Cd1 Cs1 F6 Sc1 (P312, no. 149) was studied in r2SCAN (remark: without LO-TO splitting), where its highest phonon wavenumber at q = 0 (without LO–TO splitting) equals 481 1/cm.
TiTaNbIr (F-43m) (-1.5% biaxial strain in the (001) plane, other dimensions held) was studied in PET-MAD-S 1.6 (machine-learned potential) (remark: without LO-TO splitting), where its highest phonon wavenumber at q = 0 (without LO–TO splitting) equals 247 1/cm.
Hf2 W3 (R-3m, no. 166) was studied in r2SCAN (remark: without LO-TO splitting), where its highest phonon wavenumber at q = 0 (without LO–TO splitting) equals 184 1/cm.
Within HSE06, Rb2ZnF6 (Fm-3m) (remark: doubtful: the run may have ended in a false, metastable or unconverged electronic or spin state; without LO-TO splitting) is found to have a highest phonon wavenumber at q = 0 (without LO–TO splitting) of 485 1/cm.
Au2 S4 Si1 Zn1 (I-42m, no. 121) was studied in r2SCAN (remark: without LO-TO splitting), where its highest phonon wavenumber at q = 0 (without LO–TO splitting) equals 490 1/cm.
Sr2CdPbS4 (P2/m) was studied in PET-OMAD-S (machine-learned potential) (remark: without LO-TO splitting), where its highest phonon wavenumber at q = 0 (without LO–TO splitting) equals 262 1/cm.
Within SG4, In1 O2 Sc1 (R-3m, no. 166) (remark: without LO-TO splitting) is found to have a highest phonon wavenumber at q = 0 (without LO–TO splitting) of 597 1/cm.
Within r2SCAN, magnesium sesquicarbide (C2/m, no. 12) (uniaxial ε_[001] = +3.6%, ε⊥ = 0) (remark: without LO-TO splitting) is found to have a highest phonon wavenumber at q = 0 (without LO–TO splitting) of 1697 1/cm.
Within r2SCAN, In1 Mg1 Sc2 (Fm-3m, no. 225) (remark: without LO-TO splitting) is found to have a highest phonon wavenumber at q = 0 (without LO–TO splitting) of 258 1/cm.
Au1 Ba2 (Cmce, no. 64) was studied in PBEsol (remark: without LO-TO splitting), where its highest phonon wavenumber at q = 0 (without LO–TO splitting) equals 91 1/cm.
Al2 Cu1 Ni1 (I-4m2, no. 119) was studied in HSE06 (remark: without LO-TO splitting), where its highest phonon wavenumber at q = 0 (without LO–TO splitting) equals 393 1/cm.
Al1 Co1 Ti1 (I4mm, no. 107) was studied in HSE06 (remark: without LO-TO splitting), where its highest phonon wavenumber at q = 0 (without LO–TO splitting) equals 368 1/cm.